compound	space group	theory	lattice parameter along the a axis [Å]	b-axis length [Å]	lattice constant c [Å]	mass per unit volume [g/cm^3]	⟨d_NN⟩ [Å]	lattice angle β of the conventional cell [°]
Ga₂Al₂PAs₃	Cm	r2SCAN	14.75	3.964	6.864	4.199	2.414	117.7